First-principles data

optB88-vdW on rev-vdW-DF2 geometries gives an ordered monolayer of the sulfonic acid C12H26O3S (R-SO3H → RSO3* + ½ H2, R = dodecyl) on pristine (0001) facet of Co (3.81 molecules per square nanometre, with 1 in the computational cell) (remark: not checked against measurements; uncertain by about 0.2 μB) a spin moment of the ferromagnetic slab after coating minus that before of 0.1 μB per molecule.
CCSD(T)//ωB97X-D3(BJ) gives the reaction PH2(SH)(g) + e⁻ → PH(SH)⁺(g) + H(g) + 2e⁻ (remark: not checked against measurements) a 0 K thermochemical threshold energy of 11.29 eV.
r2SCAN+rVV10 predicts that MeNH2 adsorbed on hydroxylated anatase TiO2(001), with 4.7 terminal OH per nm² (not dissociated, surface concentration 0.78E14 cm-2) (remark: the real surface's reconstruction is left out; at best metastable, as a reacted form is lower in r2SCAN+rVV10) has an energy cost of deforming the surface to its adsorbed geometry of 0.45 eV, a ΔE_def of the adsorbate of 0.02 eV, an E_int between the deformed adsorbate and surface of -1.56 eV and a non-local dispersion part of the adsorption energy of -0.22 eV.
transition-state theory on r2SCAN+rVV10 predicts that the reaction C3H9Si* + H2 → C3H10Si + H* at a full inhibitor layer of (diethylamino)trimethylsilane (bound by SiMe3(NEt2) + H* → SiC3H9* + C4H11N; 0.7 per nm²) on methyl-terminated amorphous SiO2 with residual OH (2.8 Si-CH3 and 1.4 OH per nm²), a model of SiOCH (1.45 nm² periodic slab, gas held at 10 Pa) (remark: this method missed its lab check on layers' densities and losses; one patch of a glass that a learned potential made; the slab may have a lower form) has a common logarithm of k_des in s⁻¹ for the volatile product at 250 °C of 12.4 and a log10 of the reaction probability at 250 °C of -27.4.
LAK on r2SCAN geometries gives interstitial H (charge 0; as H on metal; nearest metals Zn at 1.9 Å, In at 2.2 Å, Ga at 2.2 Å, Ga at 3.1 Å and Ga at 3.3 Å) in amorphous multicomponent oxide with In, Ga and Zn cations in a mole ratio of 1:3:2 (remark: not checked against measurements; a learned potential made the glass; the structure isn't a minimum in HSE06; this form is never the stable one in HSE06) a standard deviation σ of the entire In, Ga and H hyperfine pattern in ESR of 27.5 mT, a root-mean-square width of the entire electron spin resonance spectrum arising from indium, gallium and hydrogen hyperfine interactions (neglecting the nucleus that broadens it most) of 18.9 mT and a spin delocalization (participation ratio, fraction of the ~170-atom cell) of 0.029.
r2SCAN+rVV10 predicts that the reaction O-H* + Ru(tmm)(CO)3 → O-Ru(CO)3(tmm·H)* (Ru(tmm)(CO)3 = tricarbonyl(trimethylenemethane)ruthenium) at a full inhibitor layer of acetic acid (bound by AcOH + OH* → C2H3O2* + H2O; 6.7 per nm²), less one molecule per cell, on amorphous HfO2 film surface with an areal OH density of 6.7/nm² (1.19 nm² supercell) (remark: not checked against measurements; a surface atom is drawn up, over an unknown barrier; an unconfirmed saddle; one patch of a glass that a learned potential made) has a transition-state energy referenced to the reactants at infinite separation of 0.95 eV, an activation barrier relative to the adsorbed state of 1.47 eV and an inhibitor-induced shift in transition-state energy (inhibited minus uninhibited surface, each at its best site) of 0.65 eV.
r2SCAN-D4//ωB97X-D3(BJ) predicts that the reactant complex of the gas-phase abstraction Ni(EtCp)2 + H → Ni(cyclo[C(CH2CH2)CHCHCHCH])(EtCp) + H2 (doublet state) (remark: not checked against measurements) has a H_rel (298 K, separated reactants as zero) of -123.8 kJ mol⁻¹.
r2SCAN on r2SCAN+rVV10 geometries gives a surface Mo atom (bonded to O and 10 Mo, and to O and C of the adsorbate; 1.1 Å below the adsorbate-free surface's top heavy atom) beside intact adsorbed butanal on Mo(110)-(2×1) with 0.5 ML of O in threefold hollow sites (coverage 0.89 × 10¹⁴ cm⁻²) an initial-state Bader charge of Mo (no core hole) of 0.72 e and a final-state Bader charge of Mo, including the core-hole charge of 0.26 e.
PBEsol ΔSCF on r2SCAN+rVV10 geometries gives a Ti atom (bonded to 4 Cl, and to N of the surface) of intact adsorbed TiCl4 on bare TiN(100) (coverage 0.86 per nm²) (remark: its lab check passed, but had no case like this; its calibration, in a metal, may not carry over; less sure for a transition metal in a compound) a Ti 2p3/2 BE (vs. EF, one-point calibration to experiment) of 454.84 eV.
r2SCAN+rVV10 gives one Mo atom on free-standing monolayer h-BN with a single B vacancy, at 6% biaxial tension (remark: this method missed its lab check) an E_ads at the most favorable site, referenced to the isolated atom, positive for binding of 9.63 eV, an energy of the transition state for crossing the sheet, with the free atom as zero of -9.09 eV, an E_f at the lowest-energy site (μ_Mo = bulk Mo) of -3.64 eV, a relative energy of the pass-through transition state (zero: Mo atom in its bulk) of -3.10 eV, an energy change from an adatom on the pristine sheet to the most stable site of -9.33 eV and an energy at the through-sheet saddle point with respect to an adatom on the defect-free sheet of -8.80 eV.
B2GP-PLYP-D3(BJ)//ωB97X-D3(BJ) gives the gas-phase ion-pair formation e⁻ + HfOBr2 → HfBr2⁺ + O⁻ + e⁻ (remark: not checked against measurements) a 0 K thermochemical threshold energy of 13.37 eV.
rev-vdW-DF2//r2SCAN+rVV10 gives the etch step Cl2(g) → Cl (held as an anion, near the surface but with no covalent bond to it) + Cl (on a further Si and a further Si), with the surface's Si-Si parted (the first reaction of Cl2 near the Si-Si back bond of (*Si)2SiCl2; once the site has reacted with 1 HCl) on Si(100)-(2×1):H with one H on each dimer atom (1.18 nm² surface cell) (remark: r2SCAN+rVV10 missed its lab check on barriers; a lower path may exist; another bond may react more easily) an Ea from the adsorbed state of 0.31 eV, an energy of the TS referenced to the separated reactants of 0.02 eV, an energy barrier for the back reaction of 1.30 eV and a highest overall barrier between any state and a later state on the energy profile of 0.31 eV.
r2SCAN+rVV10 gives a slab model of the orthorhombic Pbcn Hf0.5Zr0.5O2 (010) surface (free-standing, 6 cation layers) (indexed with a = 4.9 Å, b = 5.7 Å, c = 5.2 Å, alternating Hf/Zr layers, no adsorbates) (remark: not checked against measurements) a vertical distance from cation layer 1 to cation layer 2, counted from the face where the vacuum level is higher of 2.794 Å, a vertical distance from cation layer 2 to cation layer 3, counted from the face where the vacuum level is higher of 2.833 Å, a vertical distance from cation layer 3 to cation layer 4, counted from the face where the vacuum level is higher of 2.834 Å, a vertical distance from cation layer 4 to cation layer 5, counted from the face where the vacuum level is higher of 2.826 Å and a vertical distance from cation layer 5 to cation layer 6, counted from the face where the vacuum level is higher of 2.771 Å.
ωB97M-V/SMD//B3LYP-D4 gives the fourth transition state in the aqueous cleavage of the Si-N bond of Si(NHSiH3)3-NH2 (a cluster model of silicon nitride) by HF with H3PO4 (3 further explicit waters, etchant at 1 mol/L, its parts already together, associative path; at this point: Si-O breaks) a Wiberg bond index of the Si–N bond to the leaving group of 0.48, an intrinsic atomic orbital (IAO) charge on the Si center of 1.75 e and a net atomic charge of the leaving N from IAO population analysis of -0.74 e.
r2SCAN ΔSCF on HSE06 geometries predicts that an Al atom (bonded to 5 O at 1.86 to 1.95 Å; 2.2 Å into the amorphous Al2O3 from the interface) in a stack of Al2O3 on As-terminated GaAs(001) (remark: atoms' shifts narrowly missed their lab check; one small model of the interface; the frozen core made Al's shifts 12% off in test molecules) has a ΔBE(Al 2p) vs. the amorphous Al2O3 interior mean of -0.38 eV.
transition-state theory on ωB97M-V//r2SCAN+rVV10 gives the reaction N-H* + HfCp(NMe2)3 → N-Hf(C5H5)(NMe2)2* + HNMe2 (HfCp(NMe2)3 = (cyclopentadienyl)tris(dimethylamido)hafnium) at a full inhibitor layer of butanoic acid (bound by nPrCOOH + NH2* → C4H7O2* + NH3; 4.3 per nm²) on amorphous Si3N4 with 4.3 NH2 and 4.3 NH per nm² (1.16 nm² cell, gas at 10 Pa) (remark: not checked against measurements; from a constrained structure, not a true saddle; its edge-sharing tetrahedra may be unusually reactive; one patch of a glass that a learned potential made; the final products' energy is unknown; the slab has a lower form; with estimated vibrations) a log10 of the site-normalised net rate (s⁻¹) at 150 °C, parallel reactions not considered of -55.7, a log10 of the site-normalised net rate (s⁻¹) at 250 °C, parallel reactions not considered of -45.9 and a log10 of the site-normalised net rate (s⁻¹) at 350 °C, parallel reactions not considered of -39.2.
r2SCAN predicts that an In atom (bonded to 5 O; to 6 O without the defect; 2.72 Å from the defect) at interstitial H (charge -1; as a hydroxyl; nearest metals Zn at 2.4 Å, In at 2.6 Å, In at 2.7 Å, In at 2.7 Å and In at 2.8 Å) in amorphous multicomponent oxide with In, Ga and Zn cations in a mole ratio of 5:1:3 (remark: not checked against measurements; a learned potential made the glass; it may ionize in a larger cell; metals trap two of the electrons, and in HSE06 such forms are almost never as stable as charge +1; without the cell's charged background, about 0.2 eV higher per unit of positive charge; with the core hole its sign may differ) has an initial-state indium 1s core-electron binding energy minus its mean value in the film without defects of 0.32 eV and an In 1s binding energy shift without final-state effects, relative to the same atom in the absence of the defect of 0.54 eV.
HISS predicts that oxygen vacancy in amorphous indium–gallium–zinc oxide (In:Ga:Zn atomic ratio 1:1:4) (156-atom model no. 2, EF = E_CBM, chemical potential from ½O2) (remark: a learned potential made the glass; not checked against measurements) has a ΔEf of the most stable configuration among the sites, q = 0 of 3.06 eV.
ωB97M-V/C-PCM//B3LYP-D4 predicts that aqueous Si–N bond cleavage in SiF3-N(SiH3)2 (Si3N4 cluster model) by H2O with the assistance of H2SO4 (extra explicit H2O: 3, etchant: 1 mol/L, preassociated, mechanism: associative) (remark: this method missed its lab check) has an Int3 adduct free energy vs. free reactants (25 °C) of 1.2 kJ mol⁻¹, a Gibbs energy of the fourth transition state relative to the separated reactants (Si-O breaks and 2 H transfers, 25 °C) of 39.4 kJ/mol, a Gibbs free energy of the fourth intermediate (adduct) relative to the separated reactants at 25 °C of 15.7 kJ mol⁻¹, a G(TS5, Si–N cleavage) − G(separated reactants) at 25 °C of 17.9 kJ mol⁻¹ and a relative free energy of the product complex (PC) at 25 °C, with the sum of the isolated reactants set to zero of -15.4 kJ mol⁻¹.
unimolecular rate theory on CCSD(T)//PBE0-D3(BJ) gives gaseous CH3CN (10 Pa in a N2 background of 100 Pa) (remark: the same calculation in ωB97M-V missed its lab check on main-group rates; faster routes may be missing) a decadic logarithm of the maximum total rate coefficient for single-step unimolecular decomposition in s⁻¹ at 100 °C of -40.5, a decadic logarithm of the maximum total rate coefficient for single-step unimolecular decomposition in s⁻¹ at 200 °C of -28.9, a decadic logarithm of the maximum total rate coefficient for single-step unimolecular decomposition in s⁻¹ at 300 °C of -21.3 and a decadic logarithm of the maximum total rate coefficient for single-step unimolecular decomposition in s⁻¹ at 400 °C of -16.1.
transition-state theory on r2SCAN+rVV10 gives the reaction MoO2Cl2 → MoO2Cl2* (between the inhibitors) at a full inhibitor layer of pyridine (bound by pyridine → C5H4N* + H*; 3.8 per nm²) on bare (001) face of TiSi2 in the C54 structure (Strukturbericht notation) (1.57 nm² periodic slab, gas held at 10 Pa) (remark: not checked against measurements; a lower path may exist; from a constrained structure, not a true saddle; the adsorbed precursor is ionized, so this holds only at about one per cell; the slab has a lower form; the top may be a constrained point on the way into the layer; with estimated vibrations) a log10(A / s⁻¹) for the reaction from the adsorbed state at 400 °C of 12.2 and a log10[k(400 °C)/s⁻¹] for the adsorbed precursor state reacting of 10.2.
r2SCAN predicts that Ge substituting for N at the I2 intrinsic stacking fault on (0001) in InN (P63mc) (q = -1) (remark: not checked against measurements) has a dopant segregation energy at the site closest to the fault plane, taken from the side of the polar fault with the lower dopant energy, negative values meaning segregation is favored of -0.089 eV.
LAK on r2SCAN geometries gives a Zn atom (bonded to 4 O; 3.40 Å from the defect) (the lower in coupling of 2 such) at interstitial H (charge -1; as a hydroxyl; nearest metals Zn at 2.4 Å, Zn at 2.4 Å, Ga at 2.7 Å, In at 3.0 Å and Zn at 3.4 Å) in amorphous InGaZnO4 of low density (5.24 g/cm³) (remark: such values missed their lab check; a learned potential made the glass; metals trap two of the electrons, and in HSE06 such forms are almost never as stable as charge +1; includes a lasting rearrangement of the glass) a C_Q (e²qQ/h) of ⁶⁷Zn of -33.7 MHz.
r2SCAN gives rock-salt GaN with 18.8% Ti substitution and 6.25% compensating cation vacancies (both per cation site) (0 GPa, Ga36Ti9N48 quasirandom supercell, single configuration) (remark: not checked against measurements) an a lattice parameter of 4.230 Å.